DFT-r2SCAN gives AuSc4Se3 (P2/c, no. 13) a near-Fermi-level density of states (DOS, window half-width ≈ 0.4 eV) of 0.527 states/eV per atom.
r²SCAN-L predicts that a vanadium atom occupying a Sn lattice site in SnNbS2Se2 (P-3m1, no. 164) (1/4 substitution) has a near-Fermi-level density of states (DOS, window half-width ≈ 0.4 eV) of 0.420 states/eV per atom and a largest atomic spin magnetic moment of 1.504 μ_B.
DFT-HSE06 predicts that Fe substituting for Mn (12-fold site) in Mn2Ge (I4/mmm) (25% Fe) has a near-Fermi-level density of states (DOS, window half-width ≈ 0.4 eV) of 0.300 states/eV per atom, a spin polarization ratio near the Fermi energy of 0.88 %, a net magnetic moment of the simulation cell (spin only) of 14.82 μ_B and a largest atomic spin magnetic moment of 4.338 μ_B.
vdW-DF-cx gives the neutral point defect V_Ta in TaSi3C4 (Amm2, no. 38) (32-atom simulation cell) a near-Fermi-level density of states (DOS, window half-width ≈ 0.4 eV) of 0.097 states/eV per atom.
DFT-PBEsol gives the point defect Rh_Sn in L12 SnNi3 (1/8 substitution) a near-Fermi-level density of states (DOS, window half-width ≈ 0.4 eV) of 1.062 states/eV per atom.
TPSS gives Al3NiPd2Zr3 (P-62m, no. 189) a near-Fermi-level density of states (DOS, window half-width ≈ 0.4 eV) of 0.566 states/eV per atom.
DFT-PBEsol predicts that Nb3WMo4 (P4/mmm) has a near-Fermi-level density of states (DOS, window half-width ≈ 0.4 eV) of 0.573 states/eV per atom.
DFT-HSE06 predicts that the point defect Cd_Al in AlFeCo2 (Fm-3m, no. 225) (1/8 substitution) (remark: doubtful: the cells may be in different spin or electronic states, so their differences needn't come from the stated change) has a near-Fermi-level density of states (DOS, window half-width ≈ 0.4 eV) of 0.272 states/eV per atom, a spin polarization ratio near the Fermi energy of -1.37 % and a net magnetic moment of the simulation cell (spin only) of 45.04 μ_B.
DFT-PBEsol predicts that InHf4Te8 (R-3m, no. 166) has a near-Fermi-level density of states (DOS, window half-width ≈ 0.4 eV) of 0.351 states/eV per atom.
DFT (LDA) predicts that Sn2TiS2Te4 (C2/m, no. 12) has a near-Fermi-level density of states (DOS, window half-width ≈ 0.4 eV) of 0.426 states/eV per atom.
r²SCAN+rVV10 predicts that the point defect Pb_Tl in TlPdLa (P31m, no. 157) (1/9 substitution) has a near-Fermi-level density of states (DOS, window half-width ≈ 0.4 eV) of 0.585 states/eV per atom.
DFT-HSE06 gives ordered Zr0.5Ti0.5Pd3 (P6_3/mmc, no. 194) a near-Fermi-level density of states (DOS, window half-width ≈ 0.4 eV) of 0.229 states/eV per atom and a ΔE_mix vs. P63/mmc TiPd3 and P63/mmc ZrPd3 of 8.873 meV atom⁻¹.
DFT-r2SCAN predicts that La3Au2 (Fmmm) has a near-Fermi-level density of states (DOS, window half-width ≈ 0.4 eV) of 1.014 states/eV per atom, a VRH shear modulus G of 18.38 GPa, a Hill Young's modulus EH of 47.65 GPa, a ν_VRH of 0.297, a polycrystalline longitudinal elastic wave velocity vl of 2.608 km s⁻¹ and a polycrystalline shear wave velocity of 1.402 km s⁻¹.
r²SCAN+rVV10 predicts that the point defect As_Se in CoSe (P-3m1, no. 164) (1/18 substitution) has a near-Fermi-level density of states (DOS, window half-width ≈ 0.4 eV) of 0.930 states/eV per atom.
SOGGA gives Cr substituting for Mn in Mn (Fm-3m) (1 in 27) a near-Fermi-level density of states (DOS, window half-width ≈ 0.4 eV) of 1.448 states/eV per atom.
DFT-PBEsol gives the neutral point defect V_Hf (4-fold site) in ordered Hf1.5Zr0.5Mn (P4/mmm, no. 123) (24-atom simulation cell) a near-Fermi-level density of states (DOS, window half-width ≈ 0.4 eV) of 1.309 states/eV per atom, a spin polarization ratio near the Fermi energy of -27.93 %, a net magnetic moment of the simulation cell (spin only) of 4.848 μ_B and a largest atomic spin magnetic moment of 1.072 μ_B.
r²SCAN+rVV10 predicts that the point defect Ta_Zr in MnTi4Zr (C2/m, no. 12) (16.7% Ta doping) has a near-Fermi-level density of states (DOS, window half-width ≈ 0.4 eV) of 0.889 states/eV per atom.
mBEEF predicts that the point defect Ca_Pt in α-Pt2Si (1/16 substitution) has a near-Fermi-level density of states (DOS, window half-width ≈ 0.4 eV) of 0.403 states/eV per atom.
DFT-HSE06 gives the neutral point defect Al_Sc in full-Heusler AlAu2Sc (32-atom simulation cell) a near-Fermi-level density of states (DOS, window half-width ≈ 0.4 eV) of 0.335 states/eV per atom.
r²SCAN+SOC predicts that Cl substituting for Se (site 4 of 6) in a sheet of PdZrWSe6 (1 in 18) has a near-Fermi-level density of states (DOS, window half-width ≈ 0.4 eV) of 0.238 states/eV per atom.
rev-vdW-DF2 predicts that the point defect Cd_In in L21 InAu2Hf (1/8 substitution) has a near-Fermi-level density of states (DOS, window half-width ≈ 0.4 eV) of 0.291 states/eV per atom.
DFT-PBEsol gives Ir11PdSc3La6Sb9 (C222, no. 21) a near-Fermi-level density of states (DOS, window half-width ≈ 0.4 eV) of 0.639 states/eV per atom.
HISS gives Si substituting for Ge in FeAl6Ge2 (P31m) (1 in 12) (remark: doubtful: the cells may differ in a second way, such as a distortion that only some of them made, so their differences needn't come from the stated change) a near-Fermi-level density of states (DOS, window half-width ≈ 0.4 eV) of 0.176 states/eV per atom.
DFT-PBEsol gives La4PSe3 (I4/mmm, no. 139) a near-Fermi-level density of states (DOS, window half-width ≈ 0.4 eV) of 0.506 states/eV per atom, a VRH shear modulus G of 40.60 GPa, a Hill Young's modulus EH of 103.8 GPa, an elastic stiffness constant C11 of 195.9 GPa, an elastic stiffness constant C12 of 20.03 GPa and an elastic stiffness constant C13 of 20.30 GPa.